Simulation summary

With RPA@r2SCAN, we obtain for orthorhombic Nb2NiSi2 (niobium nickel silicide) in Immm, no. 71 a ΔHf of -0.68 eV per atom.

With LDA, we obtain for cubic TaPtCu4 intermetallic in F-43m, no. 216 a near-Fermi-level density of states (DOS, window half-width ≈ 0.2 eV) of 0.532 states/eV per atom.

Calculations on Ba3TiS4O in R3m with PBEsol yield an elastic constant C33 of 42.92 GPa, an elastic constant C44 of 6.96 GPa, a Poisson's ratio νH in the Hill approximation of 0.421, a polycrystalline longitudinal elastic wave velocity vl of 3.521 km s⁻¹, a polycrystalline transverse sound velocity of 1.297 km s⁻¹ and a Debye temperature ΘD from the average sound velocity of 143.8 K.

Calculations on monoclinic In2AlN3 (indium aluminum nitride) in Pm, no. 6 with HSE06 yield a highest Γ-point phonon frequency of the simulation cell of 703.6 cm-1.

Calculations on tetragonal TaCo2Ga intermetallic in I4/mmm, no. 139 with PBEsol yield a near-Fermi-level density of states (DOS, window half-width ≈ 0.4 eV) of 0.538 states/eV per atom, a spin polarisation of the electronic states near the Fermi level of -5.86 % and a highest spin moment of any atom of 0.988 μ_B.

Calculations on tetragonal Hf5ScRu4Ga2 intermetallic in I4/mmm, no. 139 with r2SCAN+D3(BJ) yield a near-Fermi-level density of states (DOS, window half-width ≈ 0.4 eV) of 0.461 states/eV per atom and a formation energy referenced to the P4/mmm phases of Sc3Ru2Ga and Hf3Ru2Ga of -18.46 meV atom⁻¹.

With LDA, we obtain for tetragonal Mn2GeS4 in I-42m, no. 121 (constrained to the Mn2GeSe4 lattice) a magnetization M of 0.00 μ_B/atom.

With PBEsol, we obtain for monoclinic CsC2O2 in C2/m, no. 12 (uniaxial ε_[010] = +2.4%, ε⊥ = 0) a strain energy of 1.427 meV atom⁻¹ and a uniaxial stress (tension positive) of 0.994 GPa.

Calculations on cubic Ba2IrO6 (barium iridium oxide) in Fm-3m, no. 225 with LDA (remark: doubtful: it includes the strain energy of another functional's geometry) yield a ΔHf of -2.05 eV per atom.

Calculations on CsRhTe2 in R-3m with r2SCAN yield a CBM effective mass of 0.24 m_e.

Calculations on rhombohedral NbMoCN in R3m, no. 160 (pressurized to 10 GPa) with HSE06 (remark: without LO-TO splitting) yield a highest optical phonon frequency at Γ of 759 cm-1.

With MACE-MPA-0 (machine-learned potential), we obtain for tetragonal ordered Ta0.5Nb0.5W0.5Mo0.5 in I4/mmm, no. 139 ((001)-plane biaxial strain: -1%) a strain energy of 5.540 meV atom⁻¹ and an average in-plane stress (tensile positive) of -5.324 GPa.

Calculations on tetragonal Ta7Mo intermetallic in P4/mmm, no. 123 with PET-OMat-S (machine-learned potential) yield a frequency of the lowest Γ-point optical mode (negative values denote imaginary frequencies) of 84.58 cm-1.

Calculations on InGa3As2Sb2 in R3m (+3% biaxial strain in the (11-20) plane) with r2SCAN (remark: without LO-TO splitting) yield a highest optical phonon frequency at Γ of 237 cm-1.

Calculations on MgScRuCu in F-43m with MACE-MPA-0 (machine-learned potential) yield a polycrystalline longitudinal elastic wave velocity vl of 5.230 km s⁻¹, a polycrystalline transverse sound velocity of 2.563 km s⁻¹ and a Debye temperature ΘD from the average sound velocity of 340.2 K.

With MN15-L, we obtain for rhombohedral NaBa2AgBr6 (sodium barium silver bromide) in R3, no. 146 (pressurized to 0.5 GPa) a calculated smallest valence-to-conduction band gap at the same k-point of 3.301 eV.

With SevenNet-0+D3(BJ) (machine-learned potential), we obtain for tetragonal BaTiN2 (barium titanium nitride) in I-42d, no. 122 a bulk modulus B0 of 92 GPa.

With r2SCAN, we obtain for orthorhombic Nb2PdSi2 (niobium palladium silicide) in Immm, no. 71 (uniaxial strain ε = -0.75% along [100]) a unit cell dimension a of 3.741 Å, a lattice parameter b of 5.239 Å, a unit-cell parameter c of 7.739 Å, a calculated density of 7.627 g/cm3, an average nearest-neighbor distance ⟨dNN⟩ of 2.481 Å and a shortest bond length from Nb to its first coordination sphere of 2.687 Å.

Calculations on tetragonal BaYLi2 intermetallic in P4/mmm, no. 123 with HSE06 yield a calculated energy gap of 0.00 eV.

Calculations on monoclinic ordered Mg0.5Hg0.25Zn0.25Te0.75Se0.25 in Pm, no. 6 with r2SCAN (remark: doubtful) yield a static dielectric constant ε0 of 11.0.

Calculations on Heusler NbCo2Al with PBEsol (remark: without LO-TO splitting) yield a highest optical phonon frequency at Γ of 323 cm-1.

Calculations on Mg2Zn2S2SeTe in Pm with vdW-DF3-opt1 yield a CBM effective mass of 0.18 m_e.

With LDA, we obtain for tetragonal CuPdAs (copper palladium arsenide) in P4/nmm, no. 129 a near-Fermi-level density of states (DOS, window half-width ≈ 0.2 eV) of 0.437 states/eV per atom.

Calculations on dolomite-type BaB2SnO6 (-1.5% equibiaxial strain in (0001), other strain components zero) with PBEsol yield a strain energy of 5.619 meV atom⁻¹ and an average in-plane stress (tensile positive) of -4.811 GPa.